DFT results

- TiTaAl6 (space group P4/mmm, no. 123): r2SCAN mean density of states in a window of roughly ±0.4 eV centred on EF 0.291 states/eV per atom
- Pd2Au3CuSbSi3 (space group Pm, no. 6): PBE mean density of states in a window of roughly ±0.4 eV centred on EF 0.374 states/eV per atom
- Al2Rh (space group P4/mmm, no. 123), neutral Rh vacancy (VRh), 24-atom cell: PBEsol mean density of states in a window of roughly ±0.4 eV centred on EF 0.397 states/eV per atom
- L12 YIn3: PBE mean density of states in a window of roughly ±0.4 eV centred on EF 0.431 states/eV per atom
- Ni2Pd2Pt2Si3 (space group Amm2, no. 38): WC mean density of states in a window of roughly ±0.4 eV centred on EF 0.257 states/eV per atom
- TiVO4 (space group P-42_1m, no. 113): WC mean density of states in a window of roughly ±0.4 eV centred on EF 0.388 states/eV per atom, spin polarisation in the vicinity of the Fermi level 95.10 %, max. atomic spin moment ms 0.956 Bohr magnetons
- HfZr4C2N3 (space group Cm, no. 8), neutral Zr vacancy (VZr) (site 3 of 4), 30-atom cell: PBE mean density of states in a window of roughly ±0.4 eV centred on EF 0.214 states/eV per atom
- Hf2TiVO8 (space group Cmm2, no. 35), neutral vanadium antisite on the Hf site (site 2 of 2), 24-atom cell: PBE mean density of states in a window of roughly ±0.4 eV centred on EF 0.321 states/eV per atom, spin polarisation in the vicinity of the Fermi level 96.12 %, total spin moment per cell 3 Bohr magnetons, max. atomic spin moment ms 0.893 Bohr magnetons
- In2Al2PSb3 (space group R3m, no. 160), Ge substituting for P (GeP), 1 in 4: optB88-vdW mean density of states in a window of roughly ±0.4 eV centred on EF 0.153 states/eV per atom
- AgInTe2 (space group R3m), neutral Te vacancy (next to 1 Ag and 3 In), 28-atom cell: PBEsol mean density of states in a window of roughly ±0.4 eV centred on EF 0.399 states/eV per atom
- SrTaNb2O6 (space group Amm2), N substituting for O (next to 2 Nb), 1 in 18: LDA (remark: doubtful: the average over energy may be far from the value at the Fermi level itself, and can even change the other way) mean density of states in a window of roughly ±0.4 eV centred on EF 0.334 states/eV per atom
- NbRu2Al (space group P4/mmm): PBE mean density of states in a window of roughly ±0.4 eV centred on EF 0.316 states/eV per atom